| crystal | space group | system | functional | result |
|---|---|---|---|---|
| ScLiAlSn | Pmmm | on the lattice of ScAgAlSn | HSE06 | transverse speed of sound in a polycrystal 3.424 km/s; elastic Debye temperature 416.6 K |
| rhombohedral Sb4Al3PAs6 | R3m | - | r²SCAN | volume 30.2 Å³ per atom |